{"compound": "amorphous indium gallium zinc oxide with an atomic ratio of In:Ga:Zn = 4:1:1", "system": "Ga atom (neighbours O at 1.81, 1.85 and 1.87 Å; nearest metal Zn at 2.67 Å; 1.96 Å from the defect) with the most spin in its sphere at an O vacancy (charge +1; the missing O was bonded to 2 In, 1 Ga and 1 Zn; nearest metals Zn at 1.9 Å, Ga at 2.0 Å, In at 2.5 Å, In at 2.7 Å and Ga at 3.2 Å)", "method": "HSE06 on r2SCAN geometries", "remark": "a learned potential made the glass; the structure isn't a minimum in HSE06; this form is never the stable one in HSE06", "local s spin magnetization inside the PAW sphere [electrons]": 0.066, "p contribution to the atom's net spin in its projector augmented-wave (PAW) sphere [electrons]": 0.108, "net spin of d character in the atom's projector augmented-wave sphere [electrons]": 0.010}
{"compound": "amorphous InGaZnO4 of low density (5.53 g/cm³)", "system": "O atom (neighbours Ga at 2.01 Å (which has 5 O), In at 2.15 Å (7 O), In at 2.16 Å (5 O), In at 2.49 Å (4 O); 4.29 Å from the defect) at an O vacancy holding one H (charge 0; as H on metal; the missing O was bonded to 1 In, 1 Ga and 1 Zn; nearest metals Ga at 1.7 Å, Zn at 2.2 Å, In at 2.3 Å, Ga at 2.8 Å and Ga at 3.3 Å)", "method": "LAK on r2SCAN geometries", "remark": "a learned potential made the glass; it may ionize in a larger cell; this form is never the stable one in HSE06", "local s spin magnetization inside the PAW sphere [electrons]": 0.009, "p contribution to the atom's net spin in its projector augmented-wave (PAW) sphere [electrons]": 0.039}
{"compound": "amorphous Ga-Zn oxide (Ga:Zn = 1:1)", "system": "Ga atom (neighbours O at 1.83, 1.84, 1.85 and 1.86 Å; nearest metal Ga at 2.99 Å; 4.79 Å from the defect) at an O vacancy holding one H (charge 0; as H on metal; the missing O was bonded to 1 Ga and 3 Zn; nearest metals Zn at 1.8 Å, Ga at 1.9 Å, Zn at 1.9 Å, Zn at 2.0 Å and Zn at 3.7 Å)", "method": "LAK on r2SCAN geometries", "remark": "a learned potential made the glass; it may ionize in a larger cell; this form is never the stable one in HSE06", "local s spin magnetization inside the PAW sphere [electrons]": 0.004, "p contribution to the atom's net spin in its projector augmented-wave (PAW) sphere [electrons]": 0.003, "net spin of d character in the atom's projector augmented-wave sphere [electrons]": 0.001}
{"compound": "amorphous In-Ga-Zn oxide (In:Ga:Zn = 2:3:1)", "system": "O atom (neighbours Ga at 1.90 Å (which has 4 O), In at 2.11 Å (5 O), In at 2.25 Å (5 O), In at 2.29 Å (4 O); 2.61 Å from the defect) at an O vacancy with one H 3.4 Å away (charge 0; as H on metal; the missing O was bonded to 2 In and 2 Ga; the metals nearest to the vacant site are In at 2.2 Å, In at 2.3 Å, Zn at 2.4 Å, In at 2.7 Å and Ga at 3.2 Å)", "method": "HSE06 on r2SCAN geometries", "remark": "a learned potential made the glass; this form is never the stable one in HSE06", "local s spin magnetization inside the PAW sphere [electrons]": 0.020, "p contribution to the atom's net spin in its projector augmented-wave (PAW) sphere [electrons]": 0.045}
{"compound": "amorphous In-Ga-Zn oxide (In:Ga:Zn = 1:4:1)", "system": "Ga atom (neighbours O at 1.93, 1.99, 2.03 and 2.05 Å; H at 1.82 Å; nearest metal Ga at 2.97 Å; 1.67 Å from the defect) at an O vacancy holding one H (charge 0; as H on metal; the missing O was bonded to 2 Ga; nearest metals Ga at 1.7 Å, Ga at 2.1 Å, Ga at 2.7 Å, Zn at 2.8 Å and Zn at 3.1 Å)", "method": "LAK on r2SCAN geometries", "remark": "a learned potential made the glass; it may ionize in a larger cell; this form is never the stable one in HSE06", "local s spin magnetization inside the PAW sphere [electrons]": 0.042, "p contribution to the atom's net spin in its projector augmented-wave (PAW) sphere [electrons]": 0.039, "net spin of d character in the atom's projector augmented-wave sphere [electrons]": 0.012}
{"compound": "amorphous gallium zinc oxide with an atomic Ga:Zn ratio of 1:5", "system": "O atom (neighbours Zn at 1.87 Å (which has 2 O), Zn at 1.89 Å (4 O), Zn at 1.89 Å (4 O); 5.05 Å from the defect) at an O vacancy holding one H (charge 0; as H on metal; the missing O was bonded to 2 Ga and 1 Zn; nearest metals Ga at 1.7 Å, Zn at 2.0 Å, Ga at 2.9 Å, Zn at 3.0 Å and Zn at 3.3 Å)", "method": "LAK on r2SCAN geometries", "remark": "a learned potential made the glass; it may ionize in a larger cell; this form is never the stable one in HSE06", "local s spin magnetization inside the PAW sphere [electrons]": 0.006, "p contribution to the atom's net spin in its projector augmented-wave (PAW) sphere [electrons]": 0.033}